[LC-ωPBE-D3(BJ)/SMD//B3LYP-D4 with no outer waters and a literature proton hydration energy] the aqueous half-reaction [CuF(H2O)5]²⁺ + e⁻ ⇌ [CuF(H2O)5]⁺ (remark: the same calculation in ωB97M-V/SMD missed its lab check; the method's mean absolute error on like measurements is 0.44 V): standard reduction potential vs SHE = 3.21 V
[r²SCAN-D4/SMD//B3LYP-D4 with no outer waters] the aqueous half-reaction [TiOCl(H2O)4]⁺ + H⁺ + e⁻ ⇌ [TiCl(OH)(H2O)4]⁺ (remark: the same calculation in ωB97M-V/SMD missed its lab check; the method's mean absolute error on like measurements is 0.26 V): standard reduction potential vs SHE = -0.26 V
[ωB97M-V/SMD//B3LYP-D4 with no outer waters and a literature proton hydration energy] aqueous half-reaction [WO2Cl(OH)(H2O)2] + e⁻ ⇌ [WOCl(OH)3(H2O)]⁻ (remark: this method missed its lab check; the method's mean absolute error on like measurements is 0.49 V): standard reduction potential vs SHE = -0.25 V
[DLPNO-CCSD(T)/CBS//B3LYP-D4 plus ωB97M-V/SMD solvation with no outer waters] aqueous redox couple [AsO3(C6H5O2)]²⁻/[AsO(C6H4O2)(OH)]²⁻, written as [AsO3(C6H5O2)]²⁻ + 2 H⁺ + 2 e⁻ ⇌ [AsO(C6H4O2)(OH)]²⁻ + H2O, ligand, in any protonation state: catecholate (remark: the same calculation in ωB97M-V/SMD missed its lab check; the method's mean absolute error on like measurements is 0.29 V): standard reduction potential vs SHE = 0.30 V